Relaxed structures from a DFT study of the step O-H* + SiMe3(NMe2) → O-SiMe3* + HNMe2 on hydroxylated monoclinic ZrO2(001), with 7.5 bridging OH per nm²

They can include metastable forms, forms that only their symmetry keeps from distorting, and reference structures, such as a clean host or a free molecule. Many lattices were held, and may come from another functional. Learned potentials proposed many of the starting structures, and made any amorphous part.

A slab (3 C, 24 H, 72 O, 1 Si and 32 Zr atoms), relaxed in r2SCAN+rVV10 with the first 36 atoms held:
132
Lattice="10.2553 0 0 0 10.4642 0 0 0 25" pbc="T T F"
H 3.344 1.965 4.751
H 8.471 1.965 4.751
H 3.344 7.197 4.75
H 8.47 7.197 4.752
O 3.894 1.322 5.206
O 9.021 1.323 5.207
O 3.893 6.554 5.206
O 9.021 6.554 5.207
H 0.603 0.282 5.307
H 5.73 0.278 5.312
H 0.602 5.511 5.311
H 5.73 5.51 5.311
O 4.349 3.903 5.533
O 9.478 3.904 5.533
O 4.349 9.136 5.533
O 9.477 9.136 5.533
O 1.222 0.825 5.826
O 6.349 0.824 5.827
O 1.222 6.057 5.827
O 6.349 6.056 5.827
Zr 3.026 5.014 6.452
Zr 8.153 5.014 6.452
Zr 3.026 10.246 6.452
Zr 8.154 10.246 6.452
Zr 5.121 2.435 6.68
Zr 10.249 2.435 6.68
Zr 5.122 7.667 6.68
Zr 10.249 7.667 6.68
O 1.74 3.493 6.997
O 6.868 3.492 6.996
O 1.74 8.725 6.997
O 6.868 8.724 6.997
O 3.649 1.244 7.786
O 8.777 1.244 7.787
O 3.649 6.476 7.786
O 8.777 6.476 7.787
O 4.07 3.927 8.089
O 9.197 3.926 8.089
O 4.069 9.157 8.091
O 9.198 9.158 8.09
O 0.861 1.641 8.596
O 5.988 1.642 8.596
O 0.86 6.874 8.596
O 5.988 6.874 8.596
Zr 2.498 2.802 8.992
Zr 7.625 2.802 8.992
Zr 2.497 8.034 8.993
Zr 7.626 8.033 8.992
Zr 4.759 0.224 9.426
Zr 9.888 0.225 9.427
Zr 4.758 5.458 9.427
Zr 9.886 5.457 9.427
O 1.313 4.285 9.745
O 6.443 4.289 9.742
O 1.314 9.516 9.75
O 6.442 9.514 9.746
O 3.188 1.336 10.379
O 8.316 1.337 10.38
O 3.187 6.57 10.381
O 8.315 6.57 10.382
O 3.661 3.877 10.671
O 8.789 3.879 10.673
O 3.66 9.111 10.679
O 8.791 9.109 10.676
O 0.401 0.924 11.323
O 5.529 0.921 11.317
O 0.401 6.157 11.322
O 5.525 6.157 11.326
Zr 2.095 4.993 11.626
Zr 7.222 4.992 11.629
Zr 2.095 10.225 11.634
Zr 7.222 10.222 11.629
Zr 4.35 2.419 12.062
Zr 9.473 2.423 12.066
Zr 4.346 7.658 12.071
Zr 9.476 7.655 12.07
O 6.014 3.54 12.426
O 0.882 3.552 12.438
O 0.885 8.779 12.446
O 6.007 8.785 12.444
O 2.772 1.303 12.974
O 7.893 1.294 12.974
O 2.769 6.53 12.979
O 7.896 6.528 12.979
O 3.218 3.984 13.252
O 8.343 3.982 13.254
O 3.217 9.225 13.269
O 8.342 9.213 13.257
O 5.07 1.768 14.083
O 10.193 1.781 14.08
O 5.062 7.015 14.095
O 10.204 6.998 14.094
Zr 1.718 2.782 14.36
Zr 6.846 2.781 14.361
Zr 1.719 8.017 14.378
Zr 6.843 8.019 14.37
Zr 3.797 0.23 14.628
Zr 8.934 0.221 14.611
Zr 3.812 5.442 14.602
Zr 8.933 5.448 14.614
O 5.682 4.474 15.114
O 0.519 4.442 15.181
O 0.51 9.668 15.17
O 5.635 9.662 15.182
O 2.354 1.251 15.508
O 7.597 1.319 15.541
O 2.448 6.521 15.541
O 7.583 6.542 15.542
H 1.157 5.088 15.554
H 6.299 5.088 15.564
H 1.14 10.308 15.571
H 6.248 10.236 15.68
O 3.034 3.825 15.8
O 8.097 3.885 15.834
O 2.972 9.111 15.849
O 8.086 9.123 15.834
H 8.642 3.234 16.285
H 3.556 8.465 16.258
H 8.63 8.479 16.295
H 5.354 2.103 16.984
Si 3.33 3.513 17.405
H 3.969 1.111 17.523
C 4.488 2.066 17.654
H 5.114 5.242 17.704
H 1.218 2.3 17.833
H 3.493 5.931 17.96
C 4.12 5.049 18.125
H 1.024 4.033 18.162
C 1.705 3.182 18.259
H 4.89 2.078 18.673
H 4.256 4.936 19.205
H 1.854 2.994 19.328

A slab (3 C, 24 H, 72 O, 1 Si and 32 Zr atoms), relaxed in rev-vdW-DF2 with the first 36 atoms held:
132
Lattice="10.2553 0 0 0 10.4642 0 0 0 25" pbc="T T F"
H 3.344 1.965 4.751
H 8.471 1.965 4.751
H 3.344 7.197 4.75
H 8.47 7.197 4.752
O 3.894 1.322 5.206
O 9.021 1.323 5.207
O 3.893 6.554 5.206
O 9.021 6.554 5.207
H 0.603 0.282 5.307
H 5.73 0.278 5.312
H 0.602 5.511 5.311
H 5.73 5.51 5.311
O 4.349 3.903 5.533
O 9.478 3.904 5.533
O 4.349 9.136 5.533
O 9.477 9.136 5.533
O 1.222 0.825 5.826
O 6.349 0.824 5.827
O 1.222 6.057 5.827
O 6.349 6.056 5.827
Zr 3.026 5.014 6.452
Zr 8.153 5.014 6.452
Zr 3.026 10.246 6.452
Zr 8.154 10.246 6.452
Zr 5.121 2.435 6.68
Zr 10.249 2.435 6.68
Zr 5.122 7.667 6.68
Zr 10.249 7.667 6.68
O 1.74 3.493 6.997
O 6.868 3.492 6.996
O 1.74 8.725 6.997
O 6.868 8.724 6.997
O 3.649 1.244 7.786
O 8.777 1.244 7.787
O 3.649 6.476 7.786
O 8.777 6.476 7.787
O 4.075 3.926 8.097
O 9.202 3.925 8.098
O 4.074 9.157 8.099
O 9.202 9.158 8.098
O 0.863 1.636 8.604
O 5.99 1.637 8.605
O 0.862 6.868 8.604
O 5.99 6.869 8.605
Zr 2.5 2.803 9.002
Zr 7.628 2.803 9.003
Zr 2.499 8.035 9.003
Zr 7.628 8.034 9.003
Zr 4.758 0.225 9.441
Zr 9.886 0.226 9.442
Zr 4.757 5.459 9.441
Zr 9.884 5.458 9.442
O 1.31 4.278 9.765
O 6.44 4.282 9.762
O 1.311 9.51 9.768
O 6.44 9.509 9.765
O 3.182 1.335 10.397
O 8.31 1.336 10.398
O 3.18 6.569 10.398
O 8.308 6.568 10.399
O 3.665 3.876 10.692
O 8.793 3.877 10.694
O 3.664 9.109 10.699
O 8.794 9.107 10.697
O 0.402 0.928 11.343
O 5.529 0.923 11.34
O 0.401 6.161 11.342
O 5.526 6.159 11.347
Zr 2.095 4.99 11.652
Zr 7.222 4.989 11.655
Zr 2.094 10.223 11.658
Zr 7.222 10.22 11.655
Zr 4.346 2.416 12.09
Zr 9.471 2.42 12.096
Zr 4.342 7.653 12.098
Zr 9.471 7.651 12.098
O 6.01 3.545 12.462
O 0.879 3.557 12.476
O 0.881 8.784 12.479
O 6.003 8.788 12.478
O 2.764 1.301 13.007
O 7.886 1.293 13.009
O 2.762 6.527 13.012
O 7.889 6.526 13.013
O 3.222 3.98 13.286
O 8.345 3.98 13.289
O 3.218 9.222 13.301
O 8.344 9.21 13.291
O 5.066 1.767 14.122
O 10.192 1.779 14.117
O 5.058 7.014 14.13
O 10.201 6.997 14.129
Zr 1.719 2.786 14.405
Zr 6.844 2.785 14.404
Zr 1.716 8.019 14.416
Zr 6.841 8.02 14.409
Zr 3.81 5.437 14.643
Zr 3.795 0.223 14.666
Zr 8.933 0.217 14.653
Zr 8.933 5.443 14.656
O 0.525 4.449 15.232
O 5.686 4.479 15.167
O 0.515 9.672 15.219
O 5.64 9.666 15.23
O 2.346 1.241 15.555
O 7.588 1.313 15.591
H 1.172 5.114 15.591
H 6.312 5.116 15.601
O 2.437 6.513 15.587
O 7.572 6.534 15.591
H 1.153 10.331 15.611
H 6.262 10.256 15.72
O 3.044 3.818 15.85
O 8.108 3.878 15.884
O 2.983 9.102 15.895
O 8.094 9.115 15.882
H 8.649 3.218 16.348
H 3.568 8.449 16.315
H 8.634 8.465 16.36
H 5.39 2.129 17.107
Si 3.32 3.515 17.48
H 3.99 1.105 17.592
C 4.495 2.072 17.75
H 5.09 5.276 17.791
H 1.205 2.268 17.899
H 3.448 5.948 18.053
H 0.98 4.018 18.201
C 4.091 5.067 18.213
C 1.677 3.172 18.319
H 4.859 2.083 18.793
H 4.227 4.943 19.301
H 1.822 3.002 19.399

A slab (3 C, 24 H, 72 O, 1 Si and 32 Zr atoms), relaxed in PBEsol with the first 36 atoms held:
132
Lattice="10.2553 0 0 0 10.4642 0 0 0 25" pbc="T T F"
H 3.344 1.965 4.751
H 8.471 1.965 4.751
H 3.344 7.197 4.75
H 8.47 7.197 4.752
O 3.894 1.322 5.206
O 9.021 1.323 5.207
O 3.893 6.554 5.206
O 9.021 6.554 5.207
H 0.603 0.282 5.307
H 5.73 0.278 5.312
H 0.602 5.511 5.311
H 5.73 5.51 5.311
O 4.349 3.903 5.533
O 9.478 3.904 5.533
O 4.349 9.136 5.533
O 9.477 9.136 5.533
O 1.222 0.825 5.826
O 6.349 0.824 5.827
O 1.222 6.057 5.827
O 6.349 6.056 5.827
Zr 3.026 5.014 6.452
Zr 8.153 5.014 6.452
Zr 3.026 10.246 6.452
Zr 8.154 10.246 6.452
Zr 5.121 2.435 6.68
Zr 10.249 2.435 6.68
Zr 5.122 7.667 6.68
Zr 10.249 7.667 6.68
O 1.74 3.493 6.997
O 6.868 3.492 6.996
O 1.74 8.725 6.997
O 6.868 8.724 6.997
O 3.649 1.244 7.786
O 8.777 1.244 7.787
O 3.649 6.476 7.786
O 8.777 6.476 7.787
O 4.063 3.932 8.079
O 9.191 3.932 8.078
O 4.063 9.163 8.079
O 9.191 9.164 8.078
O 0.849 1.657 8.594
O 5.976 1.658 8.594
O 0.848 6.89 8.594
O 5.976 6.89 8.594
Zr 2.49 2.818 8.979
Zr 7.618 2.818 8.979
Zr 2.49 8.05 8.98
Zr 7.619 8.049 8.979
Zr 4.742 0.237 9.414
Zr 9.87 0.238 9.415
Zr 4.742 5.471 9.415
Zr 9.87 5.47 9.415
O 1.297 4.299 9.721
O 6.426 4.302 9.717
O 1.298 9.532 9.721
O 6.426 9.531 9.719
O 3.169 1.344 10.364
O 8.296 1.344 10.365
O 3.168 6.577 10.366
O 8.296 6.577 10.366
O 3.635 3.881 10.647
O 8.764 3.881 10.646
O 3.635 9.112 10.65
O 8.765 9.112 10.647
O 0.372 0.92 11.307
O 5.499 0.917 11.303
O 0.37 6.151 11.308
O 5.496 6.151 11.311
Zr 2.066 4.992 11.599
Zr 7.194 4.991 11.597
Zr 2.067 10.225 11.6
Zr 7.194 10.222 11.597
Zr 4.314 2.416 12.035
Zr 9.439 2.42 12.04
Zr 4.309 7.652 12.042
Zr 9.438 7.652 12.04
O 0.856 3.542 12.398
O 5.985 3.533 12.385
O 0.858 8.768 12.396
O 5.979 8.773 12.396
O 2.733 1.31 12.942
O 7.855 1.301 12.943
O 2.73 6.534 12.947
O 7.857 6.534 12.945
O 3.179 3.994 13.218
O 8.304 3.994 13.213
O 3.176 9.236 13.223
O 8.302 9.225 13.213
O 5.02 1.791 14.054
O 10.141 1.806 14.051
O 5.008 7.039 14.065
O 10.149 7.025 14.063
Zr 1.673 2.807 14.323
Zr 6.798 2.809 14.318
Zr 1.667 8.045 14.329
Zr 6.793 8.042 14.32
Zr 3.743 0.244 14.577
Zr 8.881 0.238 14.566
Zr 3.756 5.46 14.565
Zr 8.88 5.466 14.569
O 0.479 4.481 15.114
O 5.64 4.51 15.057
O 0.475 9.711 15.096
O 5.596 9.698 15.11
H 1.132 5.161 15.45
H 1.122 10.398 15.445
O 2.285 1.25 15.461
O 7.533 1.33 15.498
H 6.276 5.171 15.453
O 2.38 6.535 15.495
O 7.514 6.548 15.495
H 6.23 10.319 15.557
O 2.98 3.84 15.757
O 8.053 3.9 15.779
O 2.929 9.124 15.788
O 8.039 9.134 15.775
H 8.593 3.221 16.217
H 3.517 8.456 16.181
H 8.575 8.468 16.237
H 5.33 2.167 17.032
Si 3.253 3.54 17.387
H 3.911 1.138 17.463
C 4.42 2.099 17.654
H 5.02 5.295 17.681
H 1.169 2.266 17.822
H 3.374 5.971 17.93
H 0.905 4.019 18.088
C 4.019 5.093 18.105
C 1.619 3.19 18.225
H 4.758 2.085 18.706
H 4.152 4.984 19.196
H 1.766 3.044 19.31
